When [Au(C3H4N2)(H2O)]+ in water (linear, singlet, ligand bound by 1 ring N, protonated at ring N; ligand, in any protonation state: pyrazole) is calculated with B3LYP-D4/C-PCM with 12 explicit outer waters, the ⟨r(Au–N_ring)⟩ is 2.011 Å, the d_avg(Au–OH₂) is 2.059 Å, the no. of H-bonds donated to outer H₂O is 3 and the count of accepted hydrogen bonds from outer-sphere water is 1.